{"formula": "strontium silver chromium fluoride (SrAg₂CrF₈)", "sg": "P2/m", "xc": "r2SCAN+U", "remark": "has imaginary modes; may be too low, without LO-TO splitting", "phonon cut-off frequency ν_max [1/cm]": 545}
{"formula": "gold indium gallium oxide (Au₂InGaO₆)", "sg": "C2/c", "xc": "r2SCAN", "phonon cut-off frequency ν_max [1/cm]": 768, "maximum ω_LO(Γ) [1/cm]": 760, "average phonon wavenumber [1/cm]": 348, "θ_D (from mean phonon frequency) [K]": 668, "largest phonon band gap [1/cm]": 7, "zero-point energy [meV/atom]": 64.8}
{"formula": "erbium iridium germanide (Er₄Ir₇Ge₆)", "sg": "Im3̄m", "xc": "r2SCAN", "phonon cut-off frequency ν_max [1/cm]": 256, "average phonon wavenumber [1/cm]": 150, "θ_D (from mean phonon frequency) [K]": 287, "largest phonon band gap [1/cm]": 23, "zero-point energy [meV/atom]": 27.9, "isochoric specific heat capacity (298 K) [kJ/(kg K)]": 0.165}
{"formula": "EuAl₃(BO₃)₄", "sg": "C2", "xc": "r2SCAN", "phonon cut-off frequency ν_max [1/cm]": 1472, "maximum ω_LO(Γ) [1/cm]": 1472, "average phonon wavenumber [1/cm]": 577, "θ_D (from mean phonon frequency) [K]": 1108, "largest phonon band gap [1/cm]": 168, "zero-point energy [meV/atom]": 107.4}
{"formula": "ErV₂Al₂₀ intermetallic", "sg": "Fd3̄m", "xc": "r2SCAN", "phonon cut-off frequency ν_max [1/cm]": 442, "average phonon wavenumber [1/cm]": 241, "θ_D (from mean phonon frequency) [K]": 463, "largest phonon band gap [1/cm]": 14, "zero-point energy [meV/atom]": 44.8, "isochoric specific heat capacity (298 K) [kJ/(kg K)]": 0.627}
{"formula": "monoclinic La₂CoMnO₆", "xc": "r2SCAN+U", "phonon cut-off frequency ν_max [1/cm]": 658, "average phonon wavenumber [1/cm]": 318, "θ_D (from mean phonon frequency) [K]": 611, "largest phonon band gap [1/cm]": 17, "zero-point energy [meV/atom]": 59.2, "isochoric specific heat capacity (298 K) [kJ/(kg K)]": 0.411}
{"formula": "Ba₃GeS₅", "sg": "I4/mcm", "xc": "r2SCAN+rVV10", "phonon cut-off frequency ν_max [1/cm]": 447, "maximum ω_LO(Γ) [1/cm]": 447, "average phonon wavenumber [1/cm]": 165, "θ_D (from mean phonon frequency) [K]": 317, "largest phonon band gap [1/cm]": 161, "zero-point energy [meV/atom]": 30.7}
{"formula": "delafossite CuRhO₂", "xc": "r2SCAN", "phonon cut-off frequency ν_max [1/cm]": 720, "maximum ω_LO(Γ) [1/cm]": 720, "average phonon wavenumber [1/cm]": 372, "θ_D (from mean phonon frequency) [K]": 713, "largest phonon band gap [1/cm]": 80, "zero-point energy [meV/atom]": 69.1}
{"formula": "TeO₃", "sg": "Pnna", "xc": "r2SCAN", "phonon cut-off frequency ν_max [1/cm]": 845, "maximum ω_LO(Γ) [1/cm]": 845, "average phonon wavenumber [1/cm]": 420, "θ_D (from mean phonon frequency) [K]": 806, "largest phonon band gap [1/cm]": 32, "zero-point energy [meV/atom]": 78.1}
{"formula": "strontium calcium tin selenide (SrCa₂SnSe₄)", "sg": "P2/m", "xc": "r2SCAN+rVV10", "phonon cut-off frequency ν_max [1/cm]": 251, "maximum ω_LO(Γ) [1/cm]": 251, "average phonon wavenumber [1/cm]": 127, "θ_D (from mean phonon frequency) [K]": 244, "largest phonon band gap [1/cm]": 0, "zero-point energy [meV/atom]": 23.6}
{"formula": "magnesium nickel oxide (MgNi₂O₃)", "sg": "Immm", "xc": "r2SCAN+U", "phonon cut-off frequency ν_max [1/cm]": 618, "maximum ω_LO(Γ) [1/cm]": 618, "average phonon wavenumber [1/cm]": 351, "θ_D (from mean phonon frequency) [K]": 673, "largest phonon band gap [1/cm]": 0, "zero-point energy [meV/atom]": 65.3}
{"formula": "AuI", "sg": "P42/ncm", "xc": "r2SCAN+rVV10", "phonon cut-off frequency ν_max [1/cm]": 200, "average phonon wavenumber [1/cm]": 80, "θ_D (from mean phonon frequency) [K]": 154, "largest phonon band gap [1/cm]": 18, "zero-point energy [meV/atom]": 15.0, "isochoric specific heat capacity (298 K) [kJ/(kg K)]": 0.151}
{"formula": "NaMgSb", "sg": "P4/nmm", "xc": "r2SCAN+rVV10", "phonon cut-off frequency ν_max [1/cm]": 301, "maximum ω_LO(Γ) [1/cm]": 288, "average phonon wavenumber [1/cm]": 146, "θ_D (from mean phonon frequency) [K]": 281, "largest phonon band gap [1/cm]": 24, "zero-point energy [meV/atom]": 27.2}
{"formula": "lithium tantalum oxide (Li₂TaO₃)", "sg": "C2/m", "xc": "r2SCAN", "phonon cut-off frequency ν_max [1/cm]": 747, "maximum ω_LO(Γ) [1/cm]": 739, "average phonon wavenumber [1/cm]": 358, "θ_D (from mean phonon frequency) [K]": 686, "largest phonon band gap [1/cm]": 0, "zero-point energy [meV/atom]": 66.5}
{"formula": "HoTl intermetallic", "sg": "Pm3̄m", "xc": "r2SCAN", "phonon cut-off frequency ν_max [1/cm]": 130, "average phonon wavenumber [1/cm]": 72, "θ_D (from mean phonon frequency) [K]": 139, "largest phonon band gap [1/cm]": 0, "zero-point energy [meV/atom]": 13.4, "isochoric specific heat capacity (298 K) [kJ/(kg K)]": 0.134}
{"formula": "C₁₂H₈FeN₁₀", "sg": "C2/m", "xc": "r2SCAN+rVV10", "phonon cut-off frequency ν_max [1/cm]": 3240, "average phonon wavenumber [1/cm]": 981, "θ_D (from mean phonon frequency) [K]": 1882, "largest phonon band gap [1/cm]": 815, "zero-point energy [meV/atom]": 182.5, "isochoric specific heat capacity (298 K) [kJ/(kg K)]": 0.974}
{"formula": "GdPdBi", "sg": "F-43m", "xc": "r2SCAN+rVV10", "remark": "may be too low, without LO-TO splitting", "phonon cut-off frequency ν_max [1/cm]": 146}
{"formula": "Y₅Ir₃ intermetallic", "sg": "P4/ncc", "xc": "r2SCAN", "phonon cut-off frequency ν_max [1/cm]": 228, "average phonon wavenumber [1/cm]": 114, "θ_D (from mean phonon frequency) [K]": 220, "largest phonon band gap [1/cm]": 0, "zero-point energy [meV/atom]": 21.3, "isochoric specific heat capacity (298 K) [kJ/(kg K)]": 0.190}
{"formula": "CsCrO₃Cl", "sg": "Pnma", "xc": "r2SCAN", "phonon cut-off frequency ν_max [1/cm]": 1037, "maximum ω_LO(Γ) [1/cm]": 1037, "average phonon wavenumber [1/cm]": 315, "θ_D (from mean phonon frequency) [K]": 603, "largest phonon band gap [1/cm]": 490, "zero-point energy [meV/atom]": 58.5}
{"formula": "sodalite-type Li₄Be₃(PO₄)₃Cl", "xc": "r2SCAN", "phonon cut-off frequency ν_max [1/cm]": 1161, "average phonon wavenumber [1/cm]": 535, "θ_D (from mean phonon frequency) [K]": 1026, "largest phonon band gap [1/cm]": 166, "zero-point energy [meV/atom]": 99.5, "isochoric specific heat capacity (298 K) [kJ/(kg K)]": 0.931}
{"formula": "rock-salt GeSe", "sg": "Fm-3m", "xc": "r2SCAN", "remark": "may be too low, without LO-TO splitting", "phonon cut-off frequency ν_max [1/cm]": 182}
{"formula": "inverse spinel MgGa2O4", "sg": "Imma", "xc": "r2SCAN", "phonon cut-off frequency ν_max [1/cm]": 752, "maximum ω_LO(Γ) [1/cm]": 752, "average phonon wavenumber [1/cm]": 401, "θ_D (from mean phonon frequency) [K]": 770, "largest phonon band gap [1/cm]": 0, "zero-point energy [meV/atom]": 74.6}
{"formula": "cobalt indium oxide (CoIn₂O₄)", "sg": "Fd3̄m", "xc": "r2SCAN+U", "phonon cut-off frequency ν_max [1/cm]": 598, "average phonon wavenumber [1/cm]": 322, "θ_D (from mean phonon frequency) [K]": 618, "largest phonon band gap [1/cm]": 26, "zero-point energy [meV/atom]": 59.9, "isochoric specific heat capacity (298 K) [kJ/(kg K)]": 0.397}
{"formula": "K2Pb3(CO3)3F2", "sg": "P63/mmc", "xc": "r2SCAN+rVV10", "phonon cut-off frequency ν_max [1/cm]": 1501, "maximum ω_LO(Γ) [1/cm]": 1501, "average phonon wavenumber [1/cm]": 422, "θ_D (from mean phonon frequency) [K]": 809, "largest phonon band gap [1/cm]": 329, "zero-point energy [meV/atom]": 78.4}
{"formula": "bismuth niobium oxide (Bi₆NbO₁₂)", "sg": "R3̄", "xc": "r2SCAN", "remark": "has imaginary modes; may be too low, without LO-TO splitting", "phonon cut-off frequency ν_max [1/cm]": 743}
{"formula": "MnSO4·H2O", "sg": "C2/c", "xc": "r2SCAN+U", "phonon cut-off frequency ν_max [1/cm]": 3451, "maximum ω_LO(Γ) [1/cm]": 3450, "average phonon wavenumber [1/cm]": 742, "θ_D (from mean phonon frequency) [K]": 1423, "largest phonon band gap [1/cm]": 1739, "zero-point energy [meV/atom]": 138.0}
{"formula": "indium bismuth arsenide (In₂BiAs)", "sg": "I4̄2d", "xc": "r2SCAN+rVV10", "remark": "may be too low, without LO-TO splitting", "phonon cut-off frequency ν_max [1/cm]": 214}
{"formula": "alpha-FeC₂O₄·2H₂O", "xc": "r2SCAN+U+rVV10", "phonon cut-off frequency ν_max [1/cm]": 3551, "maximum ω_LO(Γ) [1/cm]": 3551, "average phonon wavenumber [1/cm]": 907, "θ_D (from mean phonon frequency) [K]": 1741, "largest phonon band gap [1/cm]": 1603, "zero-point energy [meV/atom]": 168.8}
{"formula": "ilmenite-type CuVO₃", "sg": "R3̄", "xc": "r2SCAN", "phonon cut-off frequency ν_max [1/cm]": 733, "average phonon wavenumber [1/cm]": 353, "θ_D (from mean phonon frequency) [K]": 677, "largest phonon band gap [1/cm]": 24, "zero-point energy [meV/atom]": 65.6, "isochoric specific heat capacity (298 K) [kJ/(kg K)]": 0.590}
{"formula": "CrH2C4PO4", "sg": "Cmce", "xc": "r2SCAN+rVV10", "phonon cut-off frequency ν_max [1/cm]": 2472, "average phonon wavenumber [1/cm]": 678, "θ_D (from mean phonon frequency) [K]": 1300, "largest phonon band gap [1/cm]": 814, "zero-point energy [meV/atom]": 126.0, "isochoric specific heat capacity (298 K) [kJ/(kg K)]": 0.930}
{"formula": "Na3AgS2", "sg": "Ibam", "xc": "r2SCAN", "phonon cut-off frequency ν_max [1/cm]": 339, "maximum ω_LO(Γ) [1/cm]": 339, "average phonon wavenumber [1/cm]": 167, "θ_D (from mean phonon frequency) [K]": 321, "largest phonon band gap [1/cm]": 0, "zero-point energy [meV/atom]": 31.1}
{"formula": "AgNiGaF6", "sg": "P-31c", "xc": "r2SCAN+U", "phonon cut-off frequency ν_max [1/cm]": 532, "maximum ω_LO(Γ) [1/cm]": 532, "average phonon wavenumber [1/cm]": 270, "θ_D (from mean phonon frequency) [K]": 518, "largest phonon band gap [1/cm]": 36, "zero-point energy [meV/atom]": 50.2}